Calculated properties

crystal & space group & method & remark & magnetic moment [μ_B/atom] \\
\hline
K$_2$TaAsO$_6$ & Fm-3m & DFT-r2SCAN & - & 0.00 \\
LiNi$_3$O$_6$ & C2/m & r2SCAN+U & the magnetic order is undecided & 0.10 \\